Relaxed structures from a DFT study of a free-standing (010) film of 2 cation layers cut from polar orthorhombic (Pca21) Hf0.5Zr0.5O2; polar axis c, Hf and Zr in alternate planes, with 2 H2O taken up on each face per 27 Å² cell

They can include metastable forms, forms that only their symmetry keeps from distorting, and reference structures, such as a clean host or a free molecule. Many lattices were held, and may come from another functional. Learned potentials proposed many of the starting structures, and made any amorphous part.

A film (8 H, 2 Hf, 12 O and 2 Zr atoms), relaxed in r2SCAN+rVV10:
24
Lattice="5.0614 0 0 -0.0189 5.2481 0 0 0 20.4" pbc="T T F"
H 4.876 3.653 6.977
H 2.306 4.231 6.986
H 1.651 2.143 7.242
O 4.003 3.282 7.211
O 1.447 4.607 7.246
H 4.191 0.423 7.277
O 4.34 0.634 8.203
O 1.792 1.989 8.181
Zr 3.753 2.516 9.038
Hf 1.218 0.15 9.06
O 5.045 3.902 9.99
O 2.499 4.011 9.983
O 2.488 1.279 10.415
O 5.035 1.386 10.419
Hf 1.261 2.776 11.344
Zr 3.771 5.143 11.364
O 3.197 3.259 12.202
O 0.675 4.613 12.221
H 3.342 3.055 13.13
O 3.531 0.659 13.191
O 1.019 1.983 13.159
H 0.82 4.775 13.157
H 2.657 1.03 13.423
H 0.16 1.609 13.421

A film (8 H, 2 Hf, 12 O and 2 Zr atoms), relaxed in r2SCAN+rVV10:
24
Lattice="5.0614 0 0 -0.0189 5.2481 0 0 0 20.5" pbc="T T F"
H 3.236 3.716 6.981
H 0.759 4.161 6.984
O 4.042 3.263 7.296
O 1.538 4.623 7.338
H 4.124 0.397 7.389
H 1.59 2.131 7.351
O 4.31 0.624 8.304
O 1.754 1.987 8.287
Zr 3.738 2.51 9.128
Hf 1.206 0.139 9.157
O 5.039 3.892 10.086
O 2.494 4.004 10.082
O 2.487 1.278 10.504
O 5.033 1.371 10.509
Hf 1.256 2.766 11.437
Zr 3.766 5.135 11.461
O 3.191 3.251 12.298
O 0.67 4.604 12.315
H 3.334 3.049 13.228
O 3.523 0.651 13.286
O 1.012 1.974 13.252
H 0.816 4.766 13.251
H 2.65 1.023 13.519
H 0.153 1.602 13.516
